Calculated properties

compound, symmetry, case, functional, remark, result
ScZrGa4, F-43m, "substitutional Ti impurity at the Zr site (TiZr), 1 in every 4 substituted", r2SCAN+D3(BJ), -, mean density of states in a window of roughly ±0.4 eV centred on EF 0.393 states/eV per atom
Zr4MnRh3, P4/mmm, "(110) surface plane, film thickness 4.6 Å", HSE06 hybrid DFT, doubtful: it includes the strain energy of another functional's geometry, specific surface energy 1.84 J m⁻²